Computed values

Within DFT-r2SCAN, an O atom (neighbours Zn at 1.92 Å (which has 3 O), In at 2.10 Å (5 O), Zn at 2.11 Å (5 O), In at 2.19 Å (5 O); 2.94 Å from the defect) at an O vacancy holding one H (charge +1; as H on metal; the missing O was bonded to 1 In and 3 Zn; nearest metals Zn at 1.9 Å, Zn at 1.9 Å, In at 2.4 Å, Zn at 2.8 Å and In at 3.0 Å) in a-InZnO (In:Zn = 1:2) (remark: not checked against measurements; a learned potential made the glass; includes a lasting rearrangement of the glass; without the cell's charged background, about 0.2 eV higher per unit of positive charge; with the core hole its sign may differ) is found to have an initial-state O 1s core-level binding energy shift relative to the O average in the defect-free film of 0.08 eV and an initial-state chemical shift of the O 1s XPS binding energy from the same atom's defect-free value of -0.32 eV.